Simulation summary

crystal & symmetry & system & theory & remark & result \\
\hline
uncovered (111) face of iridium & - & C atom (in CH3Cl2Si; bonded to 3 H and Si) of reacted SiMeCl3 (split into CH3Cl2Si (on Ir) and Cl (on Ir)), at a coverage of 0.98/nm² & r2SCAN on r2SCAN+rVV10 geometries & other products may be lower & Bader charge of C (ground state) -0.80 e; Bader charge of C (with the core hole, counting its charge) -1.42 e; adsorbate's gain of Bader electrons with the core hole (which overstates the charge transfer) 0.70 \\
β-Si$_{3}$N$_{4}$(0001) (6.0 NH$_{2}$/nm², 6.0 NH/nm²) & - & C atom (in C6H16HfN2; bonded to 3 H and C; one of 2 alike) of the adsorbed product of the step N-H* + N-Hf(NEtMe)3* → (N)2Hf(NEtMe)2* + HNEtMe (earlier: Hf(NEtMe)4 binds at N-H and loses NEtMe as HNEtMe), at a coverage of 0.67/nm² & r2SCAN on r2SCAN+rVV10 geometries & the product may have lower forms & Bader charge of C (ground state) 0.01 e; Bader charge of C (with the core hole, counting its charge) -1.10 e; adsorbate's gain of Bader electrons with the core hole (which overstates the charge transfer) 0.10; range of the initial-state C 1s shifts over the like atoms (highest less lowest) 0.12 eV \\
bare Mo(110) & - & C atom (in CH3; bonded to 3 H, and to 3 Mo of the surface) of the adsorbed product of the step AlMe3 → AlMe2* + Me*, coverage 0.89 per nm² & r2SCAN on r2SCAN+rVV10 geometries & the product may have lower forms & Bader charge of C (ground state) -0.62 e; Bader charge of C (with the core hole, counting its charge) -1.28 e; adsorbate's gain of Bader electrons with the core hole (which overstates the charge transfer) 0.62 \\
Fe & Im-3m & C migration by the interstitial mechanism, ferromagnetic, at the highest saddle for diffusion in three dimensions, C next to 4 Fe & RPBE & - & Bader charge of C -0.99 e; Bader volume of C 8.4 Å³; magnetic moment of C 0.14 μB; change in total magnetic moment from the perfect crystal -0.7 μB \\
clean TiN(100) & - & C atom (in C4F5; bonded to 2 C, and to Ti of the surface) of reacted hexafluorobutadiene (split into C4F5 (on Ti) and F (on Ti)), at a coverage of 0.86/nm² & r2SCAN on r2SCAN+rVV10 geometries & other products may be lower & Bader charge of C (ground state) 0.16 e; Bader charge of C (with the core hole, counting its charge) -1.22 e; adsorbate's gain of Bader electrons with the core hole (which overstates the charge transfer) 0.63 \\
uncovered (0001) face of ruthenium & - & C atom (in CH2; bonded to 2 H, and to 3 Ru of the surface) of the adsorbed product of the step Me* → CH2* + H* (earlier: Me is adsorbed alone), at a coverage of 0.99/nm² & r2SCAN on r2SCAN+rVV10 geometries & the product may have lower forms & Bader charge of C (ground state) -0.53 e; Bader charge of C (with the core hole, counting its charge) -1.09 e; adsorbate's gain of Bader electrons with the core hole (which overstates the charge transfer) 1.00 \\
clean (-111)-oriented monoclinic HfO$_{2}$ surface & - & C atom (bonded to 3 H and N; one of 4 alike) of intact adsorbed Hf(NEtMe)4, at a coverage of 0.76/nm² & r2SCAN on r2SCAN+rVV10 geometries & - & Bader charge of C (ground state) 0.37 e; Bader charge of C (with the core hole, counting its charge) -0.77 e; adsorbate's gain of Bader electrons with the core hole (which overstates the charge transfer) 0.15; range of the initial-state C 1s shifts over the like atoms (highest less lowest) 0.19 eV \\
clean RuAl(110) & - & C atom (in C10H9Ru; bonded to 2 C and Ru, and to Ru of the surface) of reacted RuCp2 (split into C10H9Ru (on Al and Ru) and H (on Ru)), at a coverage of 1.00/nm² & r2SCAN on r2SCAN+rVV10 geometries & other products may be lower & Bader charge of C (ground state) -0.29 e; Bader charge of C (with the core hole, counting its charge) -1.11 e; adsorbate's gain of Bader electrons with the core hole (which overstates the charge transfer) 0.90 \\
clean Ge(100)-p(2×2) with buckled dimers & - & C atom (bonded to 2 H, C and S) of intact adsorbed EtSH, at a coverage of 0.78/nm² & r2SCAN on r2SCAN+rVV10 geometries & less sure, as electrons probably drifted into a level that the hole pulls down & Bader charge of C (with the core hole, counting its charge) -1.11 e; adsorbate's gain of Bader electrons with the core hole (which overstates the charge transfer) 0.32 \\
non-crystalline Al$_{2}$O$_{3}$ carrying 7.2 OH per nm² of surface & - & C atom (bonded to 3 H and In; one of 3 alike) of intact adsorbed InMe3, at a coverage of 0.90/nm² & r2SCAN on r2SCAN+rVV10 geometries & one small patch, and a learned potential made the glass; the surface is metastable, as it has a lower form; at best metastable, as a reacted form is lower; a bond of the surface opens & Bader charge of C (ground state) -0.40 e; Bader charge of C (with the core hole, counting its charge) -1.20 e; adsorbate's gain of Bader electrons with the core hole (which overstates the charge transfer) 0.08; range of the initial-state C 1s shifts over the like atoms (highest less lowest) 0.28 eV \\
α-cristobalite SiO2(101) with 4.9 single silanols per nm² & - & C atom (in C6H15HfO3; bonded to 3 H and C; one of 3 alike) of the adsorbed product of the step O-H* + Hf(OEt)4 → O-Hf(OEt)3* + EtOH, coverage 0.61 per nm² & r2SCAN on r2SCAN+rVV10 geometries & the product may have lower forms & Bader charge of C (ground state) -0.01 e; Bader charge of C (with the core hole, counting its charge) -1.11 e; adsorbate's gain of Bader electrons with the core hole (which overstates the charge transfer) 0.05 \\
4H-SiC(0001), with one OH on each top Si atom & - & C atom (bonded to 3 H and O; one of 4 alike) of intact adsorbed Hf(OMe)4, coverage 1.02 per nm² & r2SCAN on r2SCAN+rVV10 geometries & an idealized termination & Bader charge of C (ground state) 0.52 e; Bader charge of C (with the core hole, counting its charge) -0.57 e; adsorbate's gain of Bader electrons with the core hole (which overstates the charge transfer) 0.11; range of the initial-state C 1s shifts over the like atoms (highest less lowest) 0.10 eV \\
uncovered (111) face of aluminum & - & C atom (in C2H5Zn; bonded to 3 H and C) of reacted ZnEt2 (split into C2H5Zn (on Al) and C2H5 (on Al)), at a coverage of 0.91/nm² & r2SCAN on r2SCAN+rVV10 geometries & other products may be lower & Bader charge of C (ground state) 0.01 e \\
bare NiAl(110) & - & C atom (bonded to 3 H and N; C-N 1.44 Å) of intact adsorbed Al(NMe2)3, coverage 1.08 per nm² & r2SCAN on r2SCAN+rVV10 geometries & the hole is probably overscreened in this small cell & Bader charge of C (with the core hole, counting its charge) -0.74 e; adsorbate's gain of Bader electrons with the core hole (which overstates the charge transfer) 0.40 \\
hydroxylated anatase TiO2(001), with 4.7 terminal OH per nm² & - & C atom (in C2F3O2; bonded to 3 F and C) of the adsorbed product of the step OH* + CF3COOH → O2CCF3* + H2O, coverage 0.78 per nm² & r2SCAN on r2SCAN+rVV10 geometries & the real surface's full reconstruction is left out; the product may have lower forms & Bader charge of C (ground state) 1.90 e; Bader charge of C (with the core hole, counting its charge) 0.93 e; adsorbate's gain of Bader electrons with the core hole (which overstates the charge transfer) 0.16 \\
uncovered (110) face of tantalum & - & C atom (bonded to 3 H and O) of intact adsorbed MeOH, at a coverage of 0.81/nm² & r2SCAN on r2SCAN+rVV10 geometries & at best metastable, as a reacted form is lower & Bader charge of C (ground state) 0.36 e; Bader charge of C (with the core hole, counting its charge) -0.74 e; adsorbate's gain of Bader electrons with the core hole (which overstates the charge transfer) 0.61 \\
Si(100)-(2×1):H with H–Si–Si–H dimers & - & C atom (in C5H13O2Si; bonded to 3 H and C) of the adsorbed product of the step Si-H* + Si(nPr)(OMe)3 → Si-Si(nPr)(OMe)2* + MeOH, at a coverage of 0.85/nm² & r2SCAN on r2SCAN+rVV10 geometries & the product may have lower forms & Bader charge of C (ground state) -0.01 e; Bader charge of C (with the core hole, counting its charge) -1.12 e; adsorbate's gain of Bader electrons with the core hole (which overstates the charge transfer) 0.28 \\
bare CoSi$_{2}$(111) slab whose topmost trilayer is Si–Co–Si & - & C atom (bonded to 3 H and C; one of 2 alike) of intact adsorbed HNEt2, at a coverage of 0.91/nm² & r2SCAN on r2SCAN+rVV10 geometries & the hole is probably overscreened in this small cell & Bader charge of C (with the core hole, counting its charge) -1.13 e; adsorbate's gain of Bader electrons with the core hole (which overstates the charge transfer) 0.28 \\
bare C54-TiSi2(001) & - & C atom (bonded to O and 2 C) of intact adsorbed acetylacetone (enol), coverage 0.64 per nm² & r2SCAN on r2SCAN+rVV10 geometries & the thin slab distorts; the surface is metastable, as it has a lower form & Bader charge of C (ground state) 0.50 e; Bader charge of C (with the core hole, counting its charge) -0.51 e; adsorbate's gain of Bader electrons with the core hole (which overstates the charge transfer) 0.73 \\
uncovered (111) face of copper & - & C atom (in CH3; bonded to 3 H, and to 3 Cu of the surface) of the adsorbed product of the step SiMe3* → SiMe2* + Me* (earlier: SiMe3(NMe2) dissociates at its bond to NMe2), at a coverage of 1.14/nm² & r2SCAN on r2SCAN+rVV10 geometries & the product may have lower forms & Bader charge of C (ground state) -0.48 e; Bader charge of C (with the core hole, counting its charge) -1.20 e; adsorbate's gain of Bader electrons with the core hole (which overstates the charge transfer) 0.70 \\
Al$_{2}$Cu & I4/mcm, tetragonal & carbon trapped by the copper vacancy, C in 5-fold Al coordination & r²SCAN & - & Bader charge of C -2.95 e; Bader volume of C 19.1 Å³ \\
clean (010) face of orthorhombic NiSi (Pnma, shortest axis b) & - & C atom (bonded to 3 H and N; one of 2 alike) of intact adsorbed HNMe2, at a coverage of 0.89/nm² & r2SCAN on r2SCAN+rVV10 geometries & the thin slab distorts; the surface is metastable, as it has a lower form & Bader charge of C (ground state) 0.21 e; Bader charge of C (with the core hole, counting its charge) -0.82 e; adsorbate's gain of Bader electrons with the core hole (which overstates the charge transfer) 0.35; range of the initial-state C 1s shifts over the like atoms (highest less lowest) 0.09 eV \\
uncovered (110) face of tungsten & - & C atom (bonded to O and Mo, and to 3 W of the surface; one of 3 alike) of intact adsorbed Mo(CO)6, at a coverage of 0.88/nm² & r2SCAN on r2SCAN+rVV10 geometries & at best metastable, as a reacted form is lower & Bader charge of C (ground state) -0.34 e; Bader charge of C (with the core hole, counting its charge) -0.81 e; adsorbate's gain of Bader electrons with the core hole (which overstates the charge transfer) 1.05; range of the initial-state C 1s shifts over the like atoms (highest less lowest) 0.06 eV \\
gaseous tris(tert-butoxy)(hydroxy)silane (Si(OH)(OtBu)3) & - & C atom (bonded to 3 H and C; one of 9 alike), isolated, in vacuum & r2SCAN on r2SCAN+rVV10 geometries & - & Bader charge of C (ground state) 0.00 e; Bader charge of C (with the core hole, counting its charge) -1.14 e; range of the initial-state C 1s shifts over the like atoms (highest less lowest) 0.14 eV \\